First-principles data

Calculations on ScY4N5 (I4/m) with HSE06 (remark: without LO-TO splitting) yield a highest Γ-point phonon frequency of 519 cm-1.